Within SevenNet-l3i5+D3(BJ) (machine-learned potential), ScTaO4 (C2/c) is found to have an enthalpy of formation of -3.19 eV/atom.
Within vdW-DF-cx, Al2S3 (aluminum sulfide) (Cc) (remark: doubtful: it includes the strain energy of another functional's geometry) is found to have an enthalpy of formation of -1.19 eV/atom. Experiment gives Al2S3 (P61) a formation enthalpy of -172.9 kcal/mol (298 K, combustion microbomb calorimetry).
Within PBEsol, LuTaO4 (lutetium tantalate) (P-4m2) is found to have an enthalpy of formation of -3.11 eV/atom.
Ga4Al3As6Bi (I-4m2) was studied in PBEsol, where its enthalpy of formation equals -0.26 eV/atom.